Within HSE06 at r²SCAN's lattice, the (Si_{Zn} + Ag_{Zn}) complex in ZnO (charge +1, C1 symmetry, local vibrational mode: the 2nd highest of 5) (remark: its lab check passed, but had no case like this) is found to have a harmonic vibrational frequency of 842 1/cm.

Co at the Σ3(111)[1-10] coherent twin boundary in fcc Ir (substitutional (Ir replaced), solute loading 5.21 atoms per nm²) was studied in PBEsol + Landauer transport (remark: the same calculation in r2SCAN missed its lab check on pure metals' clean boundaries; what a magnetic solute adds depends strongly on the functional; may not be converged), where its specific resistance of the spin-up channel equals 0.723 fΩ m² and its spin-down specific resistance equals 0.321 fΩ m².